| formula | system | theory | remark | ΔE relative to the polar Pca2_1 phase [meV per formula unit] |
|---|---|---|---|---|
| monoclinic Hf₀.₅Zr₀.₅O₂, space group P21/c, with Sn substituted on 18.8% of the cation sublattice | 0 GPa, Hf₁₃Zr₁₃Sn₆O₆₄ quasirandom supercell, single configuration | r2SCAN | not checked against measurements | -41.2 |